Simulation summary

H-covered (000-1) surface of the 4H polytype of SiC, with bilayer steps, reaction H* + H* → H2(g) (recombinative desorption) at an atom of a step's edge and a top atom bonded to it (Si-H and C-H), 2.62 nm² slab cell
functional: RPBE//r2SCAN+rVV10
remark: r2SCAN+rVV10 missed its lab check on barriers
ΔE‡: 3.29 eV
reverse activation energy from the adsorbed products: 0.71 eV

otherwise H-passivated Si(110) surface, reaction SbH3(g) → SbH2* + H* (dissociative adsorption) at two bonded surface atoms (bare Si and bare Si), 1.25 nm² slab cell
functional: RPBE//r2SCAN+rVV10
remark: r2SCAN+rVV10 missed its lab check on barriers
surface reaction barrier from the adsorbed reactant, E_act: 0.08 eV
apparent activation energy (TS relative to the separated reactants): 0.09 eV
reverse activation energy: 2.11 eV